{"formula": "BaZn(SeO4)2", "sg": "No. 148", "case": "calculated at 600 K", "xc": "r²SCAN", "lattice thermal conductivity κL in the a direction [W/mK]": 1.3, "phonon thermal conductivity along b [W/mK]": 1.3, "κ_lat (c axis) [W/mK]": 0.95}
{"formula": "SrGaAs", "sg": "No. 62", "case": "calculated at 300 K", "xc": "r2SCAN+rVV10", "remark": "metallic, and in good metals electrons carry most of the heat; the lattice part leaves out scattering by electrons, so may be too high", "lattice thermal conductivity κL [W/mK]": 3.2, "κ_lat without phonon-isotope scattering [W/mK]": 3.2, "κ_lat (grain size 100 nm) [W/mK]": 2.3, "lattice thermal diffusivity αL [mm²/s]": 2.0, "CV per unit volume [MJ/(m³ K)]": 1.56, "anharmonic linewidth/frequency (heat-capacity-weighted, %)": 1.7}
{"formula": "ZrTiN2", "sg": "P4/mmm", "case": "at 600 K", "xc": "r²SCAN", "remark": "metallic, and in good metals electrons carry most of the heat; by r2SCAN, their part is 29 W/(m K) at 300 K; the lattice part leaves out scattering by electrons, so may be too high", "lattice thermal conductivity κL in the a direction [W/mK]": 10, "phonon thermal conductivity along b [W/mK]": 10, "κ_lat (c axis) [W/mK]": 9.6}
{"formula": "Pb2UTeO8", "sg": "P21/c", "case": "at 600 K", "xc": "r²SCAN", "lattice thermal conductivity κL [W/mK]": 1.4, "κ_lat without phonon-isotope scattering [W/mK]": 1.4, "κ_lat (grain size 100 nm) [W/mK]": 1.2, "lattice thermal diffusivity αL [mm²/s]": 0.52, "CV per unit volume [MJ/(m³ K)]": 2.60, "anharmonic linewidth/frequency (heat-capacity-weighted, %)": 5.8}